CdPbTe2 [P3m1], under 1 GPa pressure; mBJ; electron band mass: 0.36 m_e
AlInP2 [P3m1]; PBEsol; electron band mass: 0.38 m_e
Sc2CdS4 [I-4]; PBE; electron band mass: 0.81 m_e
SnZn2SiO6 [R3], +2.4% (0001) biaxial strain, out-of-plane dimension fixed; PBEsol; electron band mass: 0.23 m_e